Relaxed structures from a DFT study of an ordered monolayer of the phosphonic acid C10H6F17O3P (R-PO(OH)2 → RPO3H* + H*, R = 1H,1H,2H,2H-perfluorodecyl, H* on a surface anion) on bare rutile SnO2(110)

They can include metastable forms, forms that only their symmetry keeps from distorting, and reference structures, such as a clean host or a free molecule. Many lattices were held, and may come from another functional. Learned potentials proposed many of the starting structures, and made any amorphous part.

A slab (20 C, 34 F, 12 H, 86 O, 2 P and 40 Sn atoms), relaxed in rev-vdW-DF2 with the first 60 atoms held:
194
Lattice="4.0184 10.9975 0 -9.0874 1.8329 0 0 0 48" pbc="T T F"
O -4.546 0.916 1
O -1.925 2.749 1
O 0.697 4.582 1
O -5.77 8.248 1
O -3.148 10.081 1
Sn -3.235 1.833 2.164
Sn -0.614 3.666 2.164
Sn 2.007 5.498 2.164
Sn -4.459 9.164 2.164
Sn -1.838 10.997 2.164
O -7.065 1.728 2.286
O 0.594 1.937 2.285
O -4.444 3.561 2.286
O -1.823 5.394 2.286
O -5.872 5.603 2.285
O 0.799 7.226 2.286
O -3.251 7.436 2.285
O -0.63 9.269 2.285
O -5.668 10.892 2.286
O 1.992 11.102 2.285
Sn -0.002 0 2.57
Sn -6.468 3.666 2.57
Sn -3.847 5.499 2.57
Sn -1.226 7.331 2.57
Sn 1.395 9.164 2.57
O -4.546 0.916 3.616
O -1.924 2.749 3.616
O 0.697 4.582 3.616
O -5.77 8.248 3.616
O -3.148 10.08 3.616
O -0.003 0 4.556
O -6.469 3.666 4.556
O -3.848 5.499 4.556
O -1.226 7.332 4.556
O 1.395 9.165 4.556
Sn -4.546 0.916 5.634
Sn -1.925 2.749 5.634
Sn 0.696 4.582 5.634
Sn -5.77 8.248 5.634
Sn -3.149 10.081 5.634
O -2.482 0.756 5.745
O 0.139 2.589 5.745
O -3.989 2.91 5.744
O -1.367 4.743 5.744
O -6.327 6.254 5.745
O 1.254 6.576 5.744
O -3.706 8.087 5.745
O -1.085 9.92 5.745
O -5.213 10.242 5.744
O -2.591 12.075 5.744
Sn -7.779 2.749 5.898
Sn -5.158 4.582 5.898
Sn -2.537 6.415 5.898
Sn 0.084 8.248 5.898
Sn 2.706 10.081 5.898
O -0.002 0 7.166
O -6.468 3.666 7.166
O -3.847 5.499 7.166
O -1.226 7.331 7.166
O 1.395 9.164 7.166
O -1.915 2.743 7.752
O 0.722 4.597 7.772
O -5.79 8.255 7.781
O -3.142 10.096 7.779
O -0.552 11.894 7.772
Sn -3.249 1.826 9.042
Sn -0.595 3.676 9.05
O -1.786 5.339 9.149
Sn 2.01 5.504 9.146
Sn -4.459 9.163 9.085
Sn -1.842 10.993 9.144
O -7.033 1.689 9.233
O 0.567 1.982 9.21
O -4.41 3.511 9.162
O -5.903 5.652 9.186
O 0.825 7.19 9.236
O -3.283 7.479 9.162
O -0.661 9.307 9.228
O -5.637 10.853 9.194
Sn 4.014 10.996 9.249
O 1.961 11.156 9.157
Sn -6.46 3.674 9.256
Sn -3.844 5.499 9.253
Sn -1.237 7.32 9.259
Sn 1.399 9.174 9.251
O -1.921 2.741 10.378
O -4.499 0.935 10.456
O 0.661 4.562 10.461
O -5.744 8.259 10.457
O -3.175 10.071 10.452
O -0.077 0.047 11.32
O -6.426 3.694 11.325
O -3.788 5.443 11.287
O -1.292 7.263 11.326
O 1.425 9.24 11.316
Sn -1.918 2.746 12.373
O -6.335 6.24 12.436
O 1.251 6.592 12.409
O -1.076 9.92 12.392
O -2.595 12.08 12.418
Sn -5.762 8.228 12.549
Sn 0.066 8.248 12.527
Sn -3.136 10.076 12.543
Sn -0.521 11.898 12.549
Sn -7.772 2.757 12.566
Sn 0.709 4.594 12.565
O -3.708 8.11 12.619
O -5.2 10.231 12.637
O -2.447 0.791 12.749
O 0.106 2.596 12.659
O -3.933 2.88 12.654
Sn -5.107 4.61 12.693
O -1.361 4.68 12.717
Sn -2.581 6.381 12.743
Sn 2.726 10.065 12.714
O -9.041 1.872 13.987
O -6.514 3.66 13.962
O -3.879 5.512 13.985
O -1.199 7.402 13.961
O 1.309 9.17 13.963
O 0.939 4.789 14.611
O -6.032 8.156 14.584
O -2.878 10.223 14.585
O -0.786 11.795 14.582
H -6.389 3.019 14.731
H -0.632 7.095 14.746
H 1.403 8.509 14.737
H -4.405 12.555 14.754
P 1.736 5.932 15.344
P -2.105 11.371 15.324
O -7.034 1.58 15.561
O 0.858 7.161 15.578
H -5.073 6.142 15.771
H -6.4 5.012 16.114
F -4.457 3.422 16.412
C -5.817 5.846 16.531
H -0.638 10 16.527
F -2.897 4.964 16.78
C -1.482 10.63 16.844
C -6.745 7.019 16.872
F -2.051 2.161 17.04
H -2.829 8.921 17.059
C -3.946 4.292 17.347
H -6.208 7.812 17.419
H 1.482 4.874 17.484
H -1.076 11.451 17.457
C -2.526 9.82 17.619
C -5.056 5.329 17.728
H -3.433 10.421 17.8
F 0.399 1.207 18.344
C -2.034 2.734 18.283
F -1.042 3.671 18.314
F -1.235 7.27 18.344
F -4.427 6.364 18.394
F 0.184 8.987 18.422
C -3.408 3.443 18.544
F -5.908 4.719 18.632
F -4.328 2.467 18.828
F 1.69 11.451 18.938
C -2.076 9.392 19.009
C -0.879 8.391 19.053
C -1.728 1.611 19.349
F 1.528 6.998 19.355
F -4.936 11.789 19.527
C -0.205 1.327 19.564
F -3.263 4.256 19.627
F -3.145 8.808 19.653
F -1.701 10.499 19.749
F 0.343 2.389 20.223
F 0.03 5.602 20.214
C -9.02 1.847 20.393
F -6.657 2.224 20.423
C 0.687 6.785 20.411
F -2.255 1.986 20.55
F -6.33 6.776 20.538
C -0.378 7.942 20.47
F 0.192 9.023 21.084
C -7.694 1.878 21.22
F -1.43 7.511 21.22
F 3.067 10.785 21.27
C 1.569 6.661 21.703
F 2.488 7.671 21.697
F -3.454 11.648 21.734
C -6.757 7.121 21.788
F -4.815 4.965 21.994
F -4.503 7.82 22.119
F -7.781 2.759 22.24
F 1.459 4.334 22.233
C -5.511 7.142 22.733
F 0.773 6.79 22.802
C -4.968 5.722 23.105
F -3.765 5.86 23.706
F -5.84 7.781 23.896
F -5.803 5.089 23.955

A slab (20 C, 34 F, 12 H, 86 O, 2 P and 40 Sn atoms), relaxed in rev-vdW-DF2 with the first 60 atoms held:
194
Lattice="13.1059 9.1646 0 -3.8451 5.4987 0 0 0 48" pbc="T T F"
O 0.697 4.582 1
O 3.318 6.415 1
O 5.939 8.248 1
O 8.56 10.081 1
O 11.181 11.913 1
Sn -0.614 3.666 2.164
Sn 2.007 5.498 2.164
Sn 4.628 7.331 2.164
Sn 7.249 9.164 2.164
Sn 9.871 10.997 2.164
O 0.594 1.937 2.285
O 3.216 3.77 2.285
O -1.823 5.394 2.286
O 5.837 5.603 2.285
O 0.799 7.226 2.286
O 8.458 7.436 2.285
O 3.42 9.059 2.286
O 11.079 9.269 2.285
O 6.041 10.892 2.286
O 8.662 12.725 2.286
Sn 2.619 1.833 2.57
Sn 5.24 3.666 2.57
Sn 7.861 5.498 2.57
Sn 10.483 7.331 2.57
Sn 13.104 9.164 2.57
O 0.697 4.582 3.616
O 3.318 6.415 3.616
O 5.939 8.248 3.616
O 8.56 10.08 3.616
O 11.181 11.913 3.616
O 2.619 1.833 4.556
O 5.24 3.666 4.556
O 7.861 5.499 4.556
O 10.482 7.332 4.556
O 13.103 9.165 4.556
Sn 0.696 4.582 5.634
Sn 3.317 6.415 5.634
Sn 5.939 8.248 5.634
Sn 8.56 10.081 5.634
Sn 11.181 11.914 5.634
O 0.139 2.589 5.745
O 2.76 4.421 5.745
O -1.368 4.743 5.744
O 5.381 6.254 5.745
O 1.254 6.576 5.744
O 8.002 8.087 5.745
O 3.875 8.409 5.744
O 10.624 9.92 5.745
O 6.496 10.242 5.744
O 9.117 12.075 5.744
Sn 1.308 0.917 5.898
Sn 3.93 2.749 5.898
Sn 6.551 4.582 5.898
Sn 9.172 6.415 5.898
Sn 11.793 8.248 5.898
O 2.619 1.833 7.166
O 5.24 3.666 7.166
O 7.861 5.498 7.166
O 10.483 7.331 7.166
O 13.104 9.164 7.166
O 5.937 8.255 7.745
O 0.705 4.595 7.78
O 3.287 6.402 7.766
O 8.582 10.104 7.769
O 11.165 11.909 7.782
Sn 4.615 7.327 9.035
Sn 7.261 9.176 9.042
Sn -0.617 3.669 9.085
Sn 1.998 5.498 9.141
Sn 9.872 11.002 9.145
Sn -0.001 0.007 9.249
Sn 2.611 1.835 9.248
O 0.56 1.985 9.156
O 3.191 3.818 9.225
O -1.794 5.352 9.174
O 5.803 5.658 9.151
O 0.829 7.193 9.235
O 8.42 7.486 9.154
O 3.458 9.016 9.168
O 11.043 9.307 9.228
O 6.069 10.842 9.17
O 8.683 12.685 9.239
Sn 5.252 3.679 9.261
Sn 7.858 5.504 9.262
Sn 10.467 7.324 9.262
O 3.354 6.442 10.436
O 5.948 8.236 10.37
O 8.523 10.056 10.448
O -1.898 2.766 10.458
O 0.671 4.56 10.458
O 0.03 0.042 11.311
O 2.56 1.823 11.308
O 5.317 3.743 11.329
O 7.846 5.521 11.307
O 10.389 7.279 11.334
O 2.767 4.435 12.403
O 1.238 6.591 12.388
Sn 5.95 8.232 12.37
O 10.615 9.91 12.398
O 9.108 12.081 12.417
Sn 3.935 2.777 12.521
Sn 3.309 6.426 12.518
Sn 11.77 8.244 12.528
Sn 8.563 10.08 12.541
Sn 11.183 11.897 12.545
Sn 0.709 4.58 12.552
O 3.932 8.403 12.634
O 0.14 2.591 12.678
O -1.356 4.724 12.664
O 5.378 6.298 12.687
Sn -2.529 6.403 12.702
O 7.965 8.098 12.697
O 6.493 10.182 12.656
Sn 2.76 10.115 12.761
Sn 5.28 11.866 12.758
O 2.651 1.914 13.955
O 5.159 3.67 13.959
O 10.511 7.398 13.971
O 13.021 9.153 13.959
O 4.03 10.98 14.035
O 3.031 6.357 14.539
O 0.947 4.783 14.593
O 8.758 10.268 14.581
O 10.932 11.72 14.58
H -0.612 7.098 14.732
H 7.234 12.574 14.744
H 9.282 13.999 14.735
H 1.403 8.541 14.75
P 1.735 5.931 15.308
P 9.599 11.369 15.32
O 0.841 7.142 15.579
O 8.765 12.623 15.584
F 5.284 6.099 16.069
H 10.511 9.552 16.536
F -0.041 2.49 16.55
H 2.827 4.231 16.557
C 2.376 5.2 16.826
C 10.089 10.524 16.839
F 7.678 7.199 17.11
C 4.838 5.744 17.323
H 3.243 7.17 17.329
F 12.716 9.607 17.335
F 5.02 4.376 17.44
H 9.145 10.304 17.365
H 1.512 4.981 17.469
C -0.591 1.788 17.598
C 3.38 6.104 17.572
F 3.747 10.528 17.557
F 2.299 1.79 17.67
H -2.182 3.2 17.727
C 11.039 11.27 17.791
C 7.33 6.275 18.05
F 9.976 7.666 18.244
C 5.791 6.431 18.345
F 5.506 7.773 18.364
F 6.362 10.972 18.501
H 3.22 6.003 18.656
H 10.787 10.981 18.82
C 1.724 1.594 18.89
C 0.245 2.115 18.877
F 0.255 3.482 19.037
C 5.905 12.118 19.089
F 8.698 12.808 19.124
F -2.136 5.748 19.154
F 0.601 6.469 19.204
C 8.21 6.466 19.337
F 2.99 3.525 19.494
F 5.512 5.924 19.59
F -0.382 1.565 19.964
C 2.617 2.3 19.976
F 7.784 7.588 20
F 1.834 8.572 20.066
F 8.492 10.815 20.094
F 4.177 10.871 20.131
C 8.266 12.157 20.244
C 0.067 6.996 20.347
C 6.731 12.4 20.406
F 10.381 8.212 20.749
C 1.17 7.88 21.037
F 1.887 2.479 21.114
F 2.589 5.957 21.13
F 4.264 8.091 21.137
F -0.277 5.975 21.184
F 10.441 12.306 21.163
F 6.288 11.613 21.426
C 9.155 12.631 21.441
F 9.08 13.965 21.619
F 4.413 3.27 21.882
C 2.214 7.055 21.86
C 3.515 7.841 22.23
F 8.787 12.01 22.582
F 3.202 9.014 22.828
F 1.638 6.639 23.021
F 4.243 7.092 23.089
